Computed values

Formula, Case, Method, Remark, Result
NH2* → NH* + H* on θ-CuAl2(101) (Al/Cu-terminated), -, RPBE//rev-vdW-DF2, -, activation barrier relative to the adsorbed reactant 1.50 eV
perovskite PbTiO3 with 1 Zr for Ti in 8 formula units, "stress-free, space group P4mm", HSE06 on r2SCAN+rVV10 geometries, not checked against measurements; functionals give different forms of the perovskite cell, calculated band gap 2.98 eV